Simulation summary

r²SCAN+rVV10 run on triclinic C26H32N2O2 (#1) finished: mean Bader basin volume V_Bader of C = 9.4 Å³, mean Bader basin volume V_Bader of H = 6.8 Å³, mean Bader basin volume V_Bader of O = 13.3 Å³, mean Bader basin volume V_Bader of N = 17.1 Å³
DFT-r2SCAN run on orthorhombic Y4ScAg3 (#47) finished: mean Bader basin volume V_Bader of Y = 19.0 Å³, mean Bader basin volume V_Bader of Sc = 23.4 Å³, mean Bader basin volume V_Bader of Ag = 33.3 Å³